- aqueous SiH2(OH)-H + H2O reaction (Si-H cleavage), 3 additional explicit water molecules, pure water, associative mechanism: B3LYP-D4/C-PCM (remark: this method missed its lab check) ΔG(lower → upper point) at T = 25 °C using the barrier-determining pair from ωB97M-V 114.9 kJ/mol